Computed values

## Mg3B4 (R-3m), spin-orbit: if heavy
linear response in r2SCAN results
EPC constant λ: 0.49

## Tc3N (#187), spin-orbit: if heavy
linear response in r2SCAN results
EPC constant λ: 0.52

## LiMg2B4 (#166), spin-orbit: if heavy
linear response in r2SCAN results
EPC constant λ: 0.64

## Nb6MoB8C3 (P-3m1)
linear response in r2SCAN results
EPC constant λ: 0.73

## Sc2ZrTiN4 (#166)
linear response in r2SCAN results
EPC constant λ: 0.51

## Mg2NbB6 (#191)
linear response in r2SCAN results
EPC constant λ: 0.46

## ScTc2 (#227)
linear response in r2SCAN results
EPC constant λ: 1.22

## V3B7 (#175), spin-orbit: if heavy
linear response in r2SCAN results
EPC constant λ: 0.18